crystal, symmetry, method, result
BiCu₆O₈Br, Fm-3m, r²SCAN, nearest neighbours (Cu–O) 1.93 Å; nearest neighbours (Bi–O) 2.27 Å; nearest neighbours (Cu–Br) 3.27 Å
Rb₅KAt₆, C2/m, r2SCAN+rVV10, nearest neighbours (K–At) 3.64 Å; nearest neighbours (Rb–At) 3.71 Å
TaNi4Au, F-43m, r²SCAN, nearest neighbours (Ni–Ni) 2.36 Å; nearest neighbours (Ni–Au) 2.76 Å; nearest neighbours (Ta–Ni) 2.76 Å
Y₃Cu₄Si₂, P-62m, r²SCAN, nearest neighbours (Cu–Cu) 2.61 Å; nearest neighbours (Cu–Si) 2.62 Å; nearest neighbours (Y–Cu) 2.75 Å
La₈IrAu₂C, P-1, r²SCAN, nearest neighbours (La–C) 2.54 Å; nearest neighbours (La–Ir) 2.78 Å; nearest neighbours (La–Au) 3.06 Å
LaCrSeO6, P-31c, r2SCAN+U, nearest neighbours (Se–O) 1.81 Å; nearest neighbours (Cr–O) 1.97 Å; nearest neighbours (La–O) 2.44 Å
Sc₄FeAl₃, P4/mmm, r²SCAN, nearest neighbours (Sc–Fe) 2.77 Å; nearest neighbours (Sc–Al) 2.92 Å
Ti₂GaGe₃, Amm2, r²SCAN, nearest neighbours (Ga–Ge) 2.59 Å; nearest neighbours (Ge–Ge) 2.59 Å; nearest neighbours (Ti–Ge) 2.64 Å
RbKCo₂Cl₈, P-1, r2SCAN+U+rVV10, nearest neighbours (Co–Cl) 2.17 Å; nearest neighbours (K–Cl) 3.12 Å; nearest neighbours (Rb–Cl) 3.39 Å
K₅Mo₄O₁₄F, C2/c, r²SCAN, nearest neighbours (Mo–O) 1.74 Å; nearest neighbours (Mo–F) 2.22 Å; nearest neighbours (K–O) 2.65 Å; nearest neighbours (K–F) 2.74 Å
C12H18Br2, P21/c, r2SCAN+rVV10, nearest neighbours (C–H) 1.08 Å; nearest neighbours (C–C) 1.50 Å; nearest neighbours (C–Br) 1.94 Å
Sr(BF₄)₃, P6₃/m, r²SCAN, nearest neighbours (B–F) 1.38 Å; nearest neighbours (Sr–F) 2.50 Å
Cr2CoIr, Pmm2, r²SCAN, nearest neighbours (Cr–Co) 2.58 Å; nearest neighbours (Cr–Ir) 2.60 Å
NaCu(SO₄)F, C2/c, r2SCAN+U, nearest neighbours (S–O) 1.47 Å; nearest neighbours (Cu–F) 1.89 Å; nearest neighbours (Na–F) 2.19 Å
Sr₄Rh₃O₁₀, I4/mmm, r²SCAN, nearest neighbours (Rh–O) 1.95 Å; nearest neighbours (Sr–O) 2.44 Å
BiCrTe₂, R-3m, r2SCAN+rVV10, nearest neighbours (Cr–Te) 2.69 Å; nearest neighbours (Bi–Te) 3.10 Å
Sc₄Pd₃Ag, P4/mmm, r²SCAN, nearest neighbours (Sc–Pd) 2.85 Å; nearest neighbours (Sc–Ag) 2.95 Å
BiCu₂RuO₆, C2/c, r2SCAN+U, nearest neighbours (Cu–O) 1.89 Å; nearest neighbours (Ru–O) 1.92 Å; nearest neighbours (Bi–O) 2.13 Å
C13H17NO3, Cc, r2SCAN+rVV10, nearest neighbours (H–O) 0.97 Å; nearest neighbours (H–N) 1.02 Å; nearest neighbours (C–H) 1.08 Å; nearest neighbours (C–O) 1.22 Å; nearest neighbours (C–N) 1.34 Å; nearest neighbours (C–C) 1.39 Å
Ni3FeTe4, P-43m, r²SCAN, nearest neighbours (Ni–Te) 2.49 Å; nearest neighbours (Fe–Te) 2.55 Å
CaRh₆Sn₆, Immm, r²SCAN, nearest neighbours (Rh–Sn) 2.69 Å; nearest neighbours (Sn–Sn) 2.83 Å; nearest neighbours (Ca–Sn) 2.91 Å
Li₄YNp₃S₈, R-3m, r²SCAN, nearest neighbours (Li–S) 2.75 Å; nearest neighbours (Y–S) 2.75 Å; nearest neighbours (Np–S) 2.79 Å
KLiThBr₆, P-31c, r2SCAN+rVV10, nearest neighbours (Li–Br) 2.75 Å; nearest neighbours (Th–Br) 2.84 Å; nearest neighbours (K–Br) 3.22 Å
K₄MnS₄, P4₂/nmc, r2SCAN+rVV10, nearest neighbours (Mn–S) 2.19 Å; nearest neighbours (K–S) 3.20 Å